We ran r2SCAN meta-GGA on Ba2(CN2)F2 (Fmm2) and found that its cell volume per atom is 19.1 Å^3/atom. We ran r2SCAN+rVV10 on NaBi (Pm-3m) (no spin) and found that its cell volume per atom is 27.3 Å^3/atom.